DFT results

ZnTe (F-43m) at a substitutional Li doping level of 2.8×10²⁰ cm⁻³ (Zn-site dopant fraction x = 1.56%), periodic array of neutral dopants, at the undoped r2SCAN+rVV10 lattice, no spin-orbit coupling by r²SCAN (remark: the same calculation in HSE06 missed its lab check) => increase in the optical gap ΔE_g,opt 0.201 eV, optical effective mass of holes m*_opt 0.524 m_0, bare free-carrier plasmon energy 0.855 eV
GaSb (F-43m) with Cd on 3.12% of the Ga sites (5.5×10²⁰ cm⁻³), periodic array of neutral dopants, at the undoped r2SCAN+rVV10 lattice, no spin-orbit coupling by r²SCAN (remark: the same calculation in HSE06 missed its lab check) => Burstein–Moss shift ΔE_BM (undoped host, rigid bands, same hole concentration) 0.487 eV, optical mass m_opt of the pristine host in the rigid-band approximation (RBA) at equivalent hole doping 0.320 m_0, unscreened plasma energy of the undoped host in the rigid-band approximation at the same hole concentration 1.54 eV
InN (P63mc) with Si on 2.78% of the In sites (8.9×10²⁰ cm⁻³), periodic array of neutral dopants, at the undoped r2SCAN lattice, no spin-orbit coupling by r²SCAN (remark: the same calculation in HSE06 missed its lab check) => ΔE_BM (pristine host, rigid-band model, equal electron density) 1.741 eV, rigid-band conductivity effective mass of the pure host at the same free-electron density 0.426 m_0, rigid-band unscreened plasma energy of the pristine host at equal electron density 1.70 eV
Zn₂SnO₄ (P₄₁₂₂) with W replacing 12.5% of the Sn atoms, i.e. 1.5×10²¹ W atoms per cm³, periodic array of neutral dopants, at the undoped r2SCAN lattice, no spin-orbit coupling by LAK on r2SCAN geometries (remark: the same calculation in HSE06 missed its lab check; dopant states pin the Fermi level, so the carrier count is an estimate) => ΔE_BM (pristine host, rigid-band model, equal electron density) 0.332 eV, rigid-band conductivity effective mass of the pure host at the same free-electron density 0.300 m_0, rigid-band unscreened plasma energy of the pristine host at equal electron density 0.753 eV
InSb (F-43m) at a substitutional C doping level of 2.3×10²⁰ cm⁻³ (Sb-site dopant fraction x = 1.56%), periodic array of neutral dopants, at the undoped r2SCAN+rVV10 lattice, no spin-orbit coupling by LAK on r2SCAN geometries (remark: the same calculation in HSE06 missed its lab check) => increase in the optical gap ΔE_g,opt 0.123 eV, optical effective mass of holes m*_opt 0.380 m_0, bare free-carrier plasmon energy 0.905 eV
Zn-doped GaAlAs₂ (P-4m2, 1.4×10²¹ cm⁻³, 12.5% of Al sites substituted), ordered alloy, periodic array of neutral dopants, at the undoped r2SCAN lattice, no spin-orbit coupling by r²SCAN (remark: the same calculation in HSE06 missed its lab check) => increase in the optical gap ΔE_g,opt 0.266 eV, optical effective mass of holes m*_opt 0.506 m_0, bare free-carrier plasmon energy 1.93 eV
P-substituted γ-InSe (R3m, 3.12% P on the Se site, 5.3×10²⁰ cm⁻³), bulk layered crystal, periodic array of neutral dopants, site beside 3 In (in its layer's lower half, along z), at the undoped r2SCAN+rVV10 lattice, site symmetry 3m, no spin-orbit coupling by r2SCAN on r2SCAN+rVV10 geometries (remark: the same calculation in HSE06 missed its lab check; another form is close in energy, and other methods may prefer it) => increase in the optical gap ΔE_g,opt 0.506 eV, optical effective mass of holes m*_opt 0.556 m_0, bare free-carrier plasmon energy 1.15 eV
InP (F-43m) at a substitutional Mn doping level of 6.1×10²⁰ cm⁻³ (In-site dopant fraction x = 3.12%), periodic array of neutral dopants, at the undoped r2SCAN+rVV10 lattice, site symmetry -43m, no spin-orbit coupling by r²SCAN (remark: the same calculation in HSE06 missed its lab check) => Burstein–Moss shift ΔE_BM (undoped host, rigid bands, same hole concentration) 0.324 eV, optical mass m_opt of the pristine host in the rigid-band approximation (RBA) at equivalent hole doping 0.512 m_0, unscreened plasma energy of the undoped host in the rigid-band approximation at the same hole concentration 1.28 eV